Simulation summary

crystal & space group & system & theory & remark & result \\
\hline
Nb$_2$W$_2$Se$_5$Te$_3$ & P3m1, No. 156 & antimony incorporated on the tellurium sublattice (Sb$_{Te}$) (site 1 of 3), 1 of 9 replaced & PBE+D3(BJ) & doubtful & electronic density of states near the Fermi level (within about 0.4 eV) 0.548 states/eV per atom \\
NbSi$_3$C$_4$ & P3m1, No. 156 & neutral silicon vacancy (V$_{Si}$) (site 1 of 3), supercell size: 32 atoms & rSCAN & - & electronic density of states near the Fermi level (within about 0.4 eV) 0.283 states/eV per atom \\
D023 Pd$_3$Tl & - & neutral hydrogen at an interstitial site (H$_{i}$), supercell size: 32 atoms & DFT-PBE & - & electronic density of states near the Fermi level (within about 0.4 eV) 0.397 states/eV per atom \\
W$_2$B & I4/mcm, No. 140 & vanadium incorporated on the tungsten sublattice, 1 of 16 replaced & DFT (r2SCAN) & - & electronic density of states near the Fermi level (within about 0.4 eV) 0.502 states/eV per atom \\
Mn$_3$PtNi$_8$ & P4/mmm, No. 123 & - & DFT-PBE & - & electronic density of states near the Fermi level (within about 0.4 eV) 1.002 states/eV per atom; spin polarization near the Fermi level 0.15 %; maximum atom-resolved spin moment 3.381 μ_B \\
WZr$_3$S$_2$Se$_6$ & P3m1, No. 156 & - & DFT (LDA) & - & electronic density of states near the Fermi level (within about 0.4 eV) 0.277 states/eV per atom \\
WRe$_3$O$_{12}$ & Pmm2, No. 25 & - & rVV10 & doubtful & electronic density of states near the Fermi level (within about 0.4 eV) 0.342 states/eV per atom \\
HfTaNbC$_3$ & I4mm, No. 107 & boron incorporated on the carbon sublattice (B$_{C}$) (next to 4 Hf, 1 Nb and 1 Ta), 16.7% B substitution & DFT-PBEsol & - & electronic density of states near the Fermi level (within about 0.4 eV) 0.320 states/eV per atom \\
NiSi$_2$ & I4/mcm, No. 140 & with +0.8% equibiaxial strain applied parallel to (001) & DFT-PBE & - & electronic density of states near the Fermi level (within about 0.4 eV) 0.313 states/eV per atom \\
Pt$_3$CuAl$_4$ & R3, No. 146 & neutral copper vacancy (V$_{Cu}$), supercell size: 32 atoms & DFT-PBE & doubtful & electronic density of states near the Fermi level (within about 0.4 eV) 0.186 states/eV per atom \\
Ga$_2$SbBi & R3m, No. 160 & - & DFT-PBE & doubtful & electronic density of states near the Fermi level (within about 0.4 eV) 0.091 states/eV per atom \\
L11 PtCu & - & silver incorporated on the platinum sublattice (Ag$_{Pt}$), 25% Ag substitution & DFT-PBEsol & - & electronic density of states near the Fermi level (within about 0.4 eV) 0.464 states/eV per atom \\
Si$_4$CGe$_3$ & R3m, No. 160 & neutral silicon vacancy (V$_{Si}$) (site 3 of 4), supercell size: 32 atoms & DFT (LDA) & - & electronic density of states near the Fermi level (within about 0.4 eV) 0.196 states/eV per atom \\
PtSeTe & P3m1, No. 156 & - & DFT-PBEsol & doubtful & electronic density of states near the Fermi level (within about 0.4 eV) 0.332 states/eV per atom \\
Au3InGa2Sb2 & Pmm2 & - & DFT-PBE & - & electronic density of states near the Fermi level (within about 0.4 eV) 0.377 states/eV per atom; energy relative to the composition-weighted average of Au$_3$In$_3$Sb$_2$ and Au$_3$Ga$_3$Sb$_2$ in their Pmm2 forms 0.210 meV/atom \\
La$_2$Zn$_{17}$ & R$\bar{3}$m, No. 166 & calcium incorporated on the lanthanum sublattice (Ca$_{La}$), 1 of 4 replaced & DFT-PBEsol & - & electronic density of states near the Fermi level (within about 0.4 eV) 0.281 states/eV per atom \\